NaLi5S6 [Amm2]; DFT-HSE06 (remark: doubtful: it includes the strain energy of another functional's geometry); mixing enthalpy with respect to P-62m NaS and P-62m LiS 21.21 meV per atom